r²SCAN+rVV10 gives hexagonal molybdenum phosphide (10-10) on tetragonal PZT 50/50 (100) [perovskite (110)] (remark: this method failed a lab check: work of separation) an ideal work of separation of 0.87 J/m².
r²SCAN+rVV10 predicts that I41md NbP(001) on Pca21 HfO2(100) (remark: this method failed a lab check: work of separation) has an ideal work of separation of 1.64 J/m².
r²SCAN+rVV10 gives P43212 SiO2(101) on Cmce BaSiN2(010) an ideal work of separation of 1.52 J/m² and an interface dipole barrier of 3.21 eV.
r²SCAN+rVV10 predicts that cubic aluminum arsenide (100) on tetragonal Ga2AsP(001) [zincblende (100)], coincidence cell 4 has a work of separation W_sep of 2.78 J/m².